First-principles data

Formula	Symmetry	Case	lab value	Theory	Remark	Result
Sc3AlB2N6	Amm2	-	-	PET-OMAD-S (machine-learned potential)	doubtful: it includes the strain energy of another functional's geometry	ΔE_f -0.78 eV atom⁻¹
yttrium scandium indium nitride (YScInN3)	P3m1	-	-	GGA-PBEsol	-	electron band mass 0.46 m_e
Sn4CuAu3	P-3m1	-	-	PET-OMat-S (machine-learned potential)	-	V/N 22.7 Å³ per atom
CoNiRu	Imm2	-	-	GGA-PBE	-	density of electronic states g(E) within roughly 0.2 eV on either side of the Fermi level 1.229 states/eV per atom; avg. Fermi velocity v_F 2.540 10⁵ m/s
ClFeO	P2/c	-	-	revTPSS	-	largest on-site spin moment 3.733 μ_B
TaW3	Cmmm	-	-	GGA-PBEsol	-	V/N 16.1 Å³ per atom
TiFe intermetallic	Pm-3m	+3.6% biaxial strain in the (001) plane	unstrained TiFe (Pm-3m): density 6.5 g/cm³ (298 K, as-cast)	GGA-PBEsol	-	crystallographic density D_x 6.571 g/cc; average distance from each atom to its closest neighbor 2.574 Å; shortest Fe–neighbor distance in the first coordination shell 2.574 Å; distance from iron to the furthest atom in its first coordination sphere 2.574 Å; out-of-plane strain ε_⊥ for the (001) orientation -1.575 %
Mn2FeNi intermetallic	P4/mmm	+0.5% biaxial strain in the (100) plane	-	GGA-PBE	doubtful	calculated electronic band gap 0.00 eV
ordered CdS0.5Se0.5	P4/nmm	at 1.5 GPa	-	rVV10	-	V/N 22.1 Å³ per atom
Ru8GeSi7	Cm	-	-	DFT-LDA	doubtful: it includes the strain energy of another functional's geometry	ΔE_f -0.52 eV atom⁻¹
AgAu2Sn intermetallic	F-43m	-	-	GGA-PBE	-	crystallographic density D_x 13.04 g/cc; average distance from each atom to its closest neighbor 2.950 Å; cell parameter a 6.812 Å; avg. NN distance at the Au site (8 neighbors) 2.950 Å
ordered PbS0.5Se0.5	Pmmn	-	-	GGA-PBE	-	crystallographic density D_x 7.634 g/cc; average distance from each atom to its closest neighbor 3.019 Å; cell parameter a 4.313 Å; unit-cell edge length b 6.137 Å; lattice parameter c 8.637 Å; avg. NN distance at the Pb site (6 neighbors) 3.058 Å